First-principles data

Compound & System & Method & Remark & Result \\
\hline
amorphous Al$_{2}$O$_{3}$ substrate (OH coverage 7.2 nm⁻²) on which Mo(C$_{6}$H$_{6}$)$_{2}$ has reacted to give surface-bound Mo(C$_{6}$H$_{6}$) and free C$_{6}$H$_{6}$ & reaction Mo(C6H6)* + H2 → Mo(H2)* + C6H6 (with the co-reactant's H-H bond parted), 1.11 nm² slab cell, gas phase at 10 Pa & transition-state theory on rev-vdW-DF2//r2SCAN+rVV10 & not checked against measurements; a higher saddle may lie on the way; a lower path may exist; a spin crossing wasn't calculated; an upper limit; its electronic state is in doubt; one patch of a glass that a learned potential made; the adsorbed product is no minimum; the precursor's own reaction is doubtful; the products lie above the transition state; the slab has a lower form & log10 of the net rate per site in s⁻¹, ignoring competing reactions (150 °C) -11.2; log10 of the net rate per site in s⁻¹, ignoring competing reactions (250 °C) -7.6; log10 of the net rate per site in s⁻¹, ignoring competing reactions (350 °C) -5.1; log10 of the net rate per site in s⁻¹, ignoring competing reactions (450 °C) -3.4 \\
amorphous indium gallium zinc oxide with an atomic ratio of In:Ga:Zn = 1:3:2 & O atom (bonded to 1 In and 2 Ga; 2.55 Å from the defect) at an O vacancy holding one H (charge -1; as H on metal; the missing O was bonded to 1 In, 1 Ga and 1 Zn; nearest metals Zn at 1.5 Å, Ga at 1.6 Å, In at 2.4 Å, Ga at 3.1 Å and Zn at 3.3 Å) & HSE06 on r2SCAN geometries & such values missed their lab check; a learned potential made the glass; the structure isn't a minimum in HSE06; metals trap two of the electrons, and in HSE06 such forms are almost never as stable as charge +1 & quadrupole coupling C_Q of ¹⁷O 5.57 MHz \\
hydroxylated β-Ga$_{2}$O$_{3}$(010) (5.8 terminal OH/nm², 5.8 bridging OH/nm²) & band of the bend of OH bonded to two Ga (mixed with the bend of OH bonded to Ga; the 4th highest in wavenumber of 6 such; 2 modes per cell), in-plane cell area of 1.4 nm² & PBEsol & not checked against measurements; rough, from few k-points & infrared intensity (per cell, summed over both in-plane directions) 120 km/mol \\
low-density a-InGaZnO$_{4}$ model with ρ = 5.53 g·cm⁻³ & Zn atom (bonded to 4 O; 3.15 Å from the defect) at interstitial H (charge -1; as H on metal; nearest metals Zn at 1.6 Å, Zn at 1.7 Å, Zn at 2.5 Å, Zn at 2.9 Å and Zn at 3.1 Å) & HSE06 on r2SCAN geometries & such values missed their lab check; a learned potential made the glass; usually not the lowest form at this charge; includes a lasting rearrangement of the glass & quadrupole coupling C_Q of ⁶⁷Zn -24.0 MHz \\